Simulation summary

Rb₄OBrI (I4mm) | SCAN+rVV10 (remark: doubtful) | harmonic mean of the directional hole effective masses 1.276 m₀
K₂BeO₂ (I4/mmm) | PBEsol+D3(BJ) | harmonic mean of the directional hole effective masses 2.240 m₀
RbBaCO3F (P-6m2) | LDA (remark: doubtful) | harmonic mean of the directional hole effective masses 7.074 m₀
NaRbTeSe (P3m1) | MGGAC | harmonic mean of the directional hole effective masses 1.159 m₀
CaSrMgMoO₆ (F4̄3m) | r2SCAN+D3(BJ) (remark: doubtful) | harmonic mean of the directional hole effective masses 1.323 m₀
Y₂Au₂SO₃ (Pm) | r2SCAN | harmonic mean of the directional hole effective masses 1.087 m₀ | polycrystalline shear modulus in the Voigt-Reuss-Hill approximation 18.63 GPa | polycrystalline Young's modulus (Hill) 51.48 GPa | maximum zone-centre phonon frequency ω_max of the modelled cell 604.3 1/cm | Voigt-Reuss-Hill Poisson ratio ν_VRH 0.382 | longitudinal sound speed in the polycrystalline material 3.626 km s⁻¹
Na2InNbO4 (I-42m) | GAM (remark: doubtful: it relaxed to a cell whose proportions differ from the given one's by over 8%) | harmonic mean of the directional hole effective masses 2.236 m₀
Ca2HfSnO6 (C2/m) | HLE17 (remark: doubtful) | harmonic mean of the directional hole effective masses 2.736 m₀
Sr₂HfS₄ (Pbam) | r2SCAN+D3(BJ) | harmonic mean of the directional hole effective masses 0.643 m₀
InAlB2P4 (Pmm2) | r2SCAN (remark: doubtful) | harmonic mean of the directional hole effective masses 0.396 m₀
Ag₂HgSiS₃Se (Cm) | SOGGA | harmonic mean of the directional hole effective masses 0.856 m₀ | polycrystalline shear modulus in the Voigt-Reuss-Hill approximation 15.59 GPa | polycrystalline Young's modulus (Hill) 42.44 GPa | Voigt-Reuss-Hill Poisson ratio ν_VRH 0.361 | longitudinal sound speed in the polycrystalline material 3.504 km s⁻¹
Rb₂HfCl₄Br₂ (I4/m) | PBEsol (remark: doubtful) | harmonic mean of the directional hole effective masses 1.857 m₀
Al₄P₂AsSb (Pmm2) | PBEsol | harmonic mean of the directional hole effective masses 0.360 m₀ | polycrystalline shear modulus in the Voigt-Reuss-Hill approximation 38.90 GPa | polycrystalline Young's modulus (Hill) 99.09 GPa | Voigt-Reuss-Hill Poisson ratio ν_VRH 0.274 | Vickers hardness HV from an empirical formula 5.874 GPa
Cs2AcLaSe3S (Pm) | PBEsol (remark: doubtful) | harmonic mean of the directional hole effective masses 0.623 m₀
KNaLiAs (R3m) | TASK (remark: doubtful) | harmonic mean of the directional hole effective masses 0.791 m₀
MgCdZn₃SSe₄ (Cm) | PBEsol | harmonic mean of the directional hole effective masses 0.304 m₀ | polycrystalline shear modulus in the Voigt-Reuss-Hill approximation 22.59 GPa | polycrystalline Young's modulus (Hill) 60.24 GPa | maximum zone-centre phonon frequency ω_max of the modelled cell 316.6 1/cm | energy relative to the composition-weighted average of Mg₂Zn₃SSe₄ and Cd₂Zn₃SSe₄ in their Cm forms 5.721 meV/atom | Voigt-Reuss-Hill Poisson ratio ν_VRH 0.333
InGaAlP3 (P63mc) | r2SCAN | harmonic mean of the directional hole effective masses 0.327 m₀
SrAg₂Te₂ (P3̄m1) | HLE16 | harmonic mean of the directional hole effective masses 0.434 m₀
LiTiRuSb (F4̄3m) | LDA | harmonic mean of the directional hole effective masses 0.788 m₀
Fr₂K₂OBrCl (I4mm) | TASK (remark: doubtful) | harmonic mean of the directional hole effective masses 2.281 m₀
ordered Na₀.₇₅Li₀.₂₅Br (Pm3̄m) | LDA | harmonic mean of the directional hole effective masses 0.840 m₀ | polycrystalline shear modulus in the Voigt-Reuss-Hill approximation 15.36 GPa | polycrystalline Young's modulus (Hill) 38.92 GPa | maximum zone-centre phonon frequency ω_max of the modelled cell 188.1 1/cm | Voigt-Reuss-Hill Poisson ratio ν_VRH 0.267 | longitudinal sound speed in the polycrystalline material 3.689 km s⁻¹
CsCaH₂F (P4/mmm) | SOGGA | harmonic mean of the directional hole effective masses 0.646 m₀ | polycrystalline shear modulus in the Voigt-Reuss-Hill approximation 23.82 GPa | polycrystalline Young's modulus (Hill) 57.47 GPa | elastic stiffness coefficient c11 56.96 GPa | elastic stiffness coefficient c12 10.01 GPa
TiHf₂O₆ (P3̄1m) | WC | harmonic mean of the directional hole effective masses 0.811 m₀ | polycrystalline shear modulus in the Voigt-Reuss-Hill approximation 114.6 GPa | polycrystalline Young's modulus (Hill) 293.1 GPa | elastic stiffness coefficient c11 401.3 GPa | elastic stiffness coefficient c12 182.6 GPa
Hg2SiTe4 (I-42m) | r2SCAN (remark: doubtful) | harmonic mean of the directional hole effective masses 0.214 m₀